DFT results

[rev-vdW-DF2] elementary step CH3C(C)CC(CH)CH3* + * → CH3C(C)CCCH3* + CH* on Ru(10-11): length of the breaking C-C bond at the TS = 1.91 Å, transition-state imaginary-mode wavenumber with immobile slab atoms, sign dropped = 303 1/cm, net Bader charge of the adsorbate at the transition state = -1.35 e, ΔZPE‡ (forward) = -0.09 eV